DFT results

Compound, Symmetry, System, Theory, Remark, Result
TiNbC (titanium niobium carbide), P3m1, -, DFT-PBEsol, doubtful: the cell is unstable against strain in DFT, elastic constant C11 399.6 GPa; elastic constant C12 99.08 GPa; elastic constant C13 85.25 GPa; elastic constant C33 341.6 GPa; elastic constant C44 -37.32 GPa
intermetallic NbTaAl₂, I4/mmm, -, PET-OMAD-S (machine-learned potential), doubtful: the cell is unstable against strain in DFT, elastic constant C11 179.4 GPa; elastic constant C12 193.0 GPa; elastic constant C13 87.97 GPa; elastic constant C33 250.9 GPa; elastic constant C44 113.9 GPa
TiPd2, I4/mmm, -, DFT-r2SCAN, doubtful: the cell is unstable against strain in DFT, elastic constant C11 181.7 GPa; elastic constant C12 208.9 GPa; elastic constant C13 142.2 GPa; elastic constant C33 239.0 GPa; elastic constant C44 71.76 GPa
CaC2-I, I4/mmm, at 20 GPa, DFT-PBEsol, -, elastic constant C11 202.7 GPa; elastic constant C12 126.1 GPa; elastic constant C13 27.48 GPa; elastic constant C33 476.2 GPa; elastic constant C44 -6.09 GPa
C1 Li2 P2, I4/mmm, -, DFT-PBEsol, -, elastic constant C11 35.37 GPa; elastic constant C12 12.41 GPa; elastic constant C13 18.61 GPa; elastic constant C33 24.44 GPa; elastic constant C44 -0.36 GPa
TaNbSi₂ (tantalum niobium silicide), Fm3̄m, -, PET-OMat-S (machine-learned potential), doubtful: the cell is unstable against strain in DFT, elastic constant C11 132.4 GPa; elastic constant C12 178.5 GPa; elastic constant C44 35.56 GPa
intermetallic NbW₃, Pm3̄m, -, DFT-PBE, doubtful: the cell is unstable against strain in DFT, elastic constant C11 -32.44 GPa; elastic constant C12 390.2 GPa; elastic constant C44 -172.1 GPa
intermetallic RuCuAl₄, I422, -, DFT-PBEsol, doubtful: the cell is unstable against strain in DFT, elastic constant C11 139.5 GPa; elastic constant C12 155.1 GPa; elastic constant C13 63.10 GPa; elastic constant C33 177.9 GPa; elastic constant C44 41.78 GPa
C1 N1 Na1 O1, R3m, -, DFT-PBEsol, -, elastic constant C11 35.76 GPa; elastic constant C12 13.20 GPa; elastic constant C13 20.58 GPa; elastic constant C33 93.17 GPa; elastic constant C44 0.19 GPa
intermetallic AlGa₂, Fm3̄m, -, MACE-MPA-0 (machine-learned potential), -, elastic constant C11 44.26 GPa; elastic constant C12 41.87 GPa; elastic constant C44 -0.55 GPa
rutile-type rhodium(IV) oxide, -, -, PET-OMAD-S (machine-learned potential), -, elastic constant C11 263.2 GPa; elastic constant C12 267.3 GPa; elastic constant C13 186.6 GPa; elastic constant C33 535.9 GPa; elastic constant C44 118.2 GPa
ZrGa2Al, Fm-3m, -, SevenNet-l3i5 (machine-learned potential), doubtful: the cell is unstable against strain in DFT, elastic constant C11 23.61 GPa; elastic constant C12 95.44 GPa; elastic constant C44 -31.22 GPa